DFT results

formula, space group, case, functional, remark, result
Y2ScInN4, I-4m2, -, DFT-r2SCAN, doubtful, hole effective mass m_h* harmonically averaged over directions 0.451 m0
ordered Sn0.2Si0.8C, P3m1, +2.25% shear strain between [1-100] and [11-20], DFT-PBE, -, hole effective mass m_h* harmonically averaged over directions 0.614 m0; energy difference ΔE with respect to the unstrained lattice 2.930 meV per atom; σ_shear 3.586 GPa
CaSc2ZrO6, R32, -, DFT-PBEsol, -, hole effective mass m_h* harmonically averaged over directions 0.789 m0
tetragonal O3SrTi, -, -, DFT-PBE, doubtful, hole effective mass m_h* harmonically averaged over directions 1.491 m0
Cd2HgS3, I-4m2, -, DFT-PBEsol, -, hole effective mass m_h* harmonically averaged over directions 0.157 m0
Ca2ZrPbO6, P4/mmm, -, DFT-PBE, doubtful, hole effective mass m_h* harmonically averaged over directions 1.264 m0
ordered Hf0.75Zr0.25O2, P2/m, at 3 GPa, WC, -, hole effective mass m_h* harmonically averaged over directions 1.886 m0
MoSe2, -, 2D slab, DFT-r2SCAN, -, hole effective mass m_h* harmonically averaged over directions 0.624 m0
cubic Li3Sb, -, -, GLLB-SC, -, hole effective mass m_h* harmonically averaged over directions 0.317 m0
MoSeTe, P-6m2, -, DFT (LDA), -, hole effective mass m_h* harmonically averaged over directions 0.793 m0
Ti2N2O, Cmc21, +0.75% biaxial strain in the (010) plane, GLLB-SC, doubtful, hole effective mass m_h* harmonically averaged over directions 2.244 m0
ordered Sn0.1Si0.4Ge0.5, Cm, -1% uniaxial strain along [001], DFT-PBEsol, doubtful: the gap is so narrow that the bands may be inverted, hole effective mass m_h* harmonically averaged over directions 0.126 m0
PbSSeSn, Amm2, -, DFT (LDA), -, hole effective mass m_h* harmonically averaged over directions 0.130 m0
ordered In0.5Al0.5N, P3m1, "+1.5% biaxial strain in the (0001) plane, other dimensions held", DFT-PBEsol, -, hole effective mass m_h* harmonically averaged over directions 0.383 m0; energy difference ΔE with respect to the unstrained lattice 6.371 meV per atom; ⟨σ_∥⟩ (tension positive) 5.012 GPa
AlLaO5Zr, Amm2, at 6 GPa, DFT-PBEsol, doubtful, hole effective mass m_h* harmonically averaged over directions 5.586 m0
ordered Hf0.75Ti0.25S2, P2/m, +1.5% biaxial strain in the (001) plane, PBE+D3(BJ), -, hole effective mass m_h* harmonically averaged over directions 0.606 m0; energy difference ΔE with respect to the unstrained lattice 4.596 meV per atom; ⟨σ_∥⟩ (tension positive) 2.442 GPa
CdMnSeTe, R3m, "+2% uniaxial strain along [0001], other dimensions held", DFT (LDA), not the ground state, hole effective mass m_h* harmonically averaged over directions 0.127 m0; maximum local spin moment 4.733 Bohr magnetons; energy difference ΔE with respect to the unstrained lattice 2.532 meV per atom; uniaxial tensile stress (negative in compression) 1.434 GPa
O6Si2Sn, C222, at 7.5 GPa, DFT-r2SCAN, doubtful, hole effective mass m_h* harmonically averaged over directions 1.647 m0
AlGaS3, Cc, -, DFT-PBEsol, doubtful, hole effective mass m_h* harmonically averaged over directions 0.895 m0
O6Sc2SrTi, R3, -, LAK, doubtful, hole effective mass m_h* harmonically averaged over directions 2.463 m0
monoclinic O3W, P2_1/c, -0.8% biaxial strain in the (001) plane, DFT-PBE, doubtful, hole effective mass m_h* harmonically averaged over directions 1.788 m0
Al8GaInP10, Cm, on the lattice of InGaAl8As10, PBE+D3(BJ), -, hole effective mass m_h* harmonically averaged over directions 0.299 m0
Al2Ga3InN6, P3m1, +1.5% biaxial strain in the (0001) plane, DFT-PBE, -, hole effective mass m_h* harmonically averaged over directions 0.705 m0; energy difference ΔE with respect to the unstrained lattice 5.823 meV per atom; ⟨σ_∥⟩ (tension positive) 5.153 GPa
Li3Ag2F5, Immm, +0.8% biaxial strain in the (001) plane, PBEsol+D3(BJ), -, hole effective mass m_h* harmonically averaged over directions 2.391 m0